Simulation summary

r2SCAN predicts that zirconium iridium nitride (Zr6IrN4) (Cmcm) has a plasma frequency of 3.40 eV, a rms Fermi velocity of 4.09 ×10⁵ m/s, a resistivity times mean free path of 18.7 ×10⁻¹⁶ Ω m², a lowest plasma frequency of 2.24 eV, a highest plasma frequency of 4.01 eV and a resistivity times mean free path along best axis of 14.6 ×10⁻¹⁶ Ω m². r2SCAN predicts that magnesium iridium zinc silicide (MgIrZnSi) (P63mc) has a plasma frequency of 5.51 eV, a rms Fermi velocity of 10.5 ×10⁵ m/s, a resistivity times mean free path of 17.7 ×10⁻¹⁶ Ω m², a lowest plasma frequency of 1.87 eV, a highest plasma frequency of 6.62 eV and a resistivity times mean free path along best axis of 12.3 ×10⁻¹⁶ Ω m². r2SCAN gives lanthanum palladium antimonide (LaPd6Sb4) (P-6m2) a plasma frequency of 3.53 eV, a rms Fermi velocity of 5.35 ×10⁵ m/s, a resistivity times mean free path of 22.2 ×10⁻¹⁶ Ω m², a lowest plasma frequency of 3.04 eV, a highest plasma frequency of 4.33 eV and a resistivity times mean free path along best axis of 15.4 ×10⁻¹⁶ Ω m². r2SCAN predicts that hafnium iron phosphide (HfFe5P3) (P21/m) has a plasma frequency of 1.93 eV, a rms Fermi velocity of 2.07 ×10⁵ m/s, a resistivity times mean free path of 30.5 ×10⁻¹⁶ Ω m², a lowest plasma frequency of 1.72 eV, a highest plasma frequency of 2.24 eV and a resistivity times mean free path along best axis of 24.7 ×10⁻¹⁶ Ω m².